First-principles data

We ran r2SCAN on KNaO4Te (P2_1/m) and found that its computed electronic band gap is 3.44 eV.
We ran r2SCAN on Pb2ZrTiO6 (PZT 50/50) (R3) and found that its electron effective mass m* is 4.10 m₀.
When LaCo13 (Fm-3c) is calculated with r2SCAN, the N(EF) is 0.87 per eV per atom.
We ran r2SCAN on AlCa2Cu4Si3 (P-4m2) and found that its Cu 3d PDOS per atom integrated over occupied states is 9.7, its Cu 3d-band center vs. EF (occupied states) is -3.70 eV, its Al 3p PDOS per atom integrated over occupied states is 2.5, its Al 3p-band center vs. EF (occupied states) is -3.45 eV, its Si 3p PDOS per atom integrated over occupied states is 3.5 and its Si 3p-band center vs. EF (occupied states) is -3.00 eV.
We ran r2SCAN on AsLa4Sn2 (I-42d) and found that its ρλ product along the least favorable axis is 73.7 ×10⁻¹⁶ Ω m² and its charge-current spin polarization Pj is 57 %.
When ClCsEuI2 (P4/mbm) is calculated with r2SCAN+rVV10, the volume is 44.6 Å³ per atom.
When NbCo3B2 (P6/mmm) is calculated with r2SCAN, the volume is 9.7 Å³ per atom.
When Tl4ZnBr6 (P4/mnc) is calculated with r2SCAN+rVV10, the centre of gravity of the occupied Br 4p states with respect to the top of the valence band is -1.82 eV.
We ran r2SCAN on Ti2MnFe (P4/mmm) and found that its reflectance at a wavelength of 450 nm is 54 %, its reflectance at a wavelength of 550 nm is 53 %, its reflectance at a wavelength of 633 nm is 51 % and its reflectance at a wavelength of 650 nm is 51 %.
We ran r2SCAN+U on F6MgMoNa (P-31c) and found that its conduction-band effective mass parallel to the ab plane is 1.9 m₀ and its electron effective mass along [001] is 2.7 m₀.
We ran r2SCAN+rVV10 shifted to the HSE06 gap on C7H9BrClNO4 (P-1) and found that its n∞ is 1.71, its ε∞ is 2.94, its real refractive index (589 nm) is 1.75, its static electronic birefringence is 0.274, its birefringence at 589 nm is 0.306 and its Abbe value is 31.
We ran r2SCAN on Pt3Si4Zr2 (Cmce) and found that its optical absorption per unit volume of a small spherical particle in water between 400 and 700 nm is 12 μm²/μm³ and its optical absorption per unit volume of a small spherical particle in water between 700 and 1350 nm is 4.0 μm²/μm³.
We ran r2SCAN on BaZnF4 (Cmc21) and found that its second-order elastic constant C11 is 139 GPa, its second-order elastic constant C12 is 44.5 GPa, its second-order elastic constant C13 is 67.0 GPa, its second-order elastic constant C22 is 76.7 GPa, its second-order elastic constant C23 is 35.1 GPa and its second-order elastic constant C33 is 85.0 GPa.
We ran r2SCAN+rVV10 on AmAtF (P4/nmm) and found that its electron effective mass m* is 0.23 m₀.
We ran r2SCAN on MoO8P2 (P2_1/c) and found that its computed electronic band gap is 2.11 eV.
When La3Al2VO9 (C2/m) is calculated with r2SCAN+U, the ⟨μ_spin(V)⟩ including induced moments is 2 μB.
We ran r2SCAN+rVV10 on C4H10N4O2 (P-1) and found that its effective hole mass at 6 degrees from the direction perpendicular to the a–c plane is 2.8 m₀ and its hole effective mass mh* at 4° from [100] is 15 m₀.
When Au3Ba2InSn4 (P-4m2) is calculated with r2SCAN, the imaginary part of the interband dielectric function at 3 eV is 14 and the imaginary part of the interband dielectric function at 5 eV is 5.8.
We ran r2SCAN on Ca3Ga2Ir (Pnma) and found that its average Bader volume of Ca is 16.2 Å3, its average Bader volume of Ir is 34.1 Å3 and its average Bader volume of Ga is 36.1 Å3.
When Cs2FeMoS4 (Fddd) is calculated with r2SCAN+rVV10, the hole effective mass along the a axis is 0.61 m₀, the c-axis hole effective mass is 5.0 m₀ and the hole eff. mass (b direction) is 7.4 m₀.
We ran r2SCAN on Fe2Sb (P4/nmm) and found that its average Bader volume of Fe is 12.4 Å3 and its average Bader volume of Sb is 24.2 Å3.
When Cl8O2Se4Te3W2 (Cc) is calculated with r2SCAN+U+rVV10, the shear modulus G is 12.0 GPa, the elastic modulus is 30.2 GPa, the Poisson coefficient is 0.26, the ρ is 4.69 g/cc, the bulk modulus −V(∂P/∂V) is 20.0 GPa and the universal anisotropy index A^U is 0.77.
We ran r2SCAN+rVV10 shifted to the HSE06 gap on Tl3Ac2PuSe6 (C2/m) and found that its n∞ is 2.47, its ε∞ is 6.10, its real refractive index (589 nm) is 2.61, its static electronic birefringence is 0.033, its birefringence at 589 nm is 0.055 and its lowest photon energy with direct absorption coefficient α_dir ≥ 1 μm⁻¹ is 2.91 eV.
We ran r2SCAN on NS3Sc8Se3 (R-3m) and found that its reflectance at a wavelength of 450 nm is 27 %, its reflectance at a wavelength of 550 nm is 47 %, its reflectance at a wavelength of 633 nm is 52 % and its reflectance at a wavelength of 650 nm is 53 %.
When BaCuScSe3 (Cmcm) is calculated with r2SCAN, the ⟨q_Bader⟩(Ba) is 1.45 e, the ⟨q_Bader⟩(Cu) is 0.33 e, the ⟨q_Bader⟩(Sc) is 1.81 e and the ⟨q_Bader⟩(Se) is -1.19 e.
When Se4Ta3Te2 (P-6m2) is calculated with r2SCAN+rVV10, the volume is 24.7 Å³ per atom.
We ran r2SCAN on KO12P3Sn2 (R-3c) and found that its principal EFG component Vzz at the K site is -3.35 ×10²¹ V/m², its electric field gradient asymmetry η at the potassium nucleus is 0.00, its magnitude of CQ(K) is 4.88 MHz, its highest zero-field quadrupole resonance frequency of the K nuclei is 2.44 MHz, its principal EFG component Vzz at the Sn site is -1.05 ×10²¹ V/m² and its electric field gradient asymmetry η at the tin nucleus is 0.00.
We ran r2SCAN+rVV10 on KGaTe2 (C2/c) and found that its ⟨q_Bader⟩(K) is 0.82 e, its ⟨q_Bader⟩(Ga) is 0.72 e and its ⟨q_Bader⟩(Te) is -0.77 e.
When La2RuIrP2O2 (P-4m2) is calculated with r2SCAN, the real part of the dielectric function at 633 nm is 12 and the imaginary part of the dielectric constant at a wavelength of 633 nm is 11.
We ran r2SCAN+U on BiFeO6Ta (P4_2nm) and found that its shortest Ta–O distance is 1.95 Å, its shortest Fe–O distance is 2.02 Å and its shortest Bi–O distance is 2.19 Å.
When PS3Sc8Se3 (R-3m) is calculated with r2SCAN, the bare intraband plasma frequency ħω_p is 2.64 eV, the minimum Drude plasma frequency over polarization directions is 1.95 eV, the lowest-energy plasmon is 18.40 eV, the −ε1/ε2 at 633 nm is 0.52, the solar absorptivity of the opaque material is 47 % and the daylight transmittance of a 10 nm film is 55 %.
We ran HSE06 on Ce2MgNa3S6 (C2/m) and found that its computed minimum direct energy gap is 0.13 eV.